formula & space group & functional & result \\
\hline
C$_{16}$H$_{18}$Cl$_{2}$N$_{2}$O$_{10}$Pd & P$\bar{1}$ & r2SCAN+rVV10 & V$_{zz}$ at the N nucleus -4.27 ×10²¹ V/m²; quadrupole asymmetry parameter for nitrogen 0.03; absolute value of the nuclear quadrupole coupling constant of nitrogen 2.11 MHz; highest N NQR frequency 1.60 MHz; V$_{zz}$ at the Cl nucleus 16.9 ×10²¹ V/m²; quadrupole asymmetry parameter for chlorine 0.39 \\
Ir$_{3}$Ni & I4/mmm & r2SCAN & V$_{zz}$ at the Ni nucleus -0.64 ×10²¹ V/m²; quadrupole asymmetry parameter for nickel 0.00; absolute value of the nuclear quadrupole coupling constant of nickel 2.49 MHz; highest Ni NQR frequency 1.25 MHz \\
La2Co & C2/m & r2SCAN & V$_{zz}$ at the Co nucleus -9.04 ×10²¹ V/m²; quadrupole asymmetry parameter for cobalt 0.09; absolute value of the nuclear quadrupole coupling constant of cobalt 91.8 MHz; highest Co NQR frequency 19.7 MHz \\
Ag$_{2}$Mg$_{5}$ & Ibam & r2SCAN & V$_{zz}$ at the Ag nucleus -2.69 ×10²¹ V/m²; quadrupole asymmetry parameter for silver 0.37 \\
Ce2UAs2N2 & C2/m & r2SCAN & V$_{zz}$ at the As nucleus 3.97 ×10²¹ V/m²; quadrupole asymmetry parameter for arsenic 0.13; absolute value of the nuclear quadrupole coupling constant of arsenic 29.8 MHz; highest As NQR frequency 15.0 MHz; V$_{zz}$ at the N nucleus -0.86 ×10²¹ V/m²; quadrupole asymmetry parameter for nitrogen 0.42 \\
VAlB & Cmcm & r2SCAN & V$_{zz}$ at the V nucleus -1.73 ×10²¹ V/m²; quadrupole asymmetry parameter for vanadium 0.10; absolute value of the nuclear quadrupole coupling constant of vanadium 2.17 MHz; highest V NQR frequency 0.465 MHz; V$_{zz}$ at the Al nucleus -0.95 ×10²¹ V/m²; quadrupole asymmetry parameter for aluminum 0.05 \\
ScMgSe$_{2}$ & R$\bar{3}$m & r2SCAN & V$_{zz}$ at the Mg nucleus 0.01 ×10²¹ V/m²; V$_{zz}$ at the Sc nucleus -0.27 ×10²¹ V/m²; quadrupole asymmetry parameter for scandium 0.00; absolute value of the nuclear quadrupole coupling constant of scandium 1.46 MHz; highest Sc NQR frequency 0.313 MHz; V$_{zz}$ at the Se nucleus 2.00 ×10²¹ V/m² \\
SrPt3Si2 & P63/mmc & r2SCAN & V$_{zz}$ at the Sr nucleus -3.00 ×10²¹ V/m²; quadrupole asymmetry parameter for strontium 0.00; absolute value of the nuclear quadrupole coupling constant of strontium 22.1 MHz; highest Sr NQR frequency 3.69 MHz; V$_{zz}$ at the Si nucleus 3.22 ×10²¹ V/m²; quadrupole asymmetry parameter for silicon 0.00 \\
LaOs4As12 & Im-3 & r2SCAN & V$_{zz}$ at the La nucleus 0.00 ×10²¹ V/m²; V$_{zz}$ at the As nucleus -14.9 ×10²¹ V/m²; quadrupole asymmetry parameter for arsenic 0.44; absolute value of the nuclear quadrupole coupling constant of arsenic 112 MHz; highest As NQR frequency 57.8 MHz \\
AlGaZn$_{2}$Ca & I$\bar{4}$m2 & r2SCAN & V$_{zz}$ at the Ca nucleus 1.37 ×10²¹ V/m²; quadrupole asymmetry parameter for calcium 0.00; absolute value of the nuclear quadrupole coupling constant of calcium 1.35 MHz; highest Ca NQR frequency 0.290 MHz; V$_{zz}$ at the Zn nucleus -3.10 ×10²¹ V/m²; quadrupole asymmetry parameter for zinc 0.27 \\
weberite-type InNiNa$_{2}$F$_{7}$ & Pnma & r2SCAN+U & V$_{zz}$ at the Ni nucleus -0.69 ×10²¹ V/m²; quadrupole asymmetry parameter for nickel 0.84; absolute value of the nuclear quadrupole coupling constant of nickel 2.70 MHz; highest Ni NQR frequency 1.50 MHz; V$_{zz}$ at the In nucleus 7.08 ×10²¹ V/m²; quadrupole asymmetry parameter for indium 0.96 \\
TiVSe4 & C2/m & r2SCAN+rVV10 & V$_{zz}$ at the Ti nucleus -3.07 ×10²¹ V/m²; quadrupole asymmetry parameter for titanium 0.50; absolute value of the nuclear quadrupole coupling constant of titanium 18.4 MHz; highest Ti NQR frequency 3.83 MHz; V$_{zz}$ at the V nucleus 3.05 ×10²¹ V/m²; quadrupole asymmetry parameter for vanadium 0.39 \\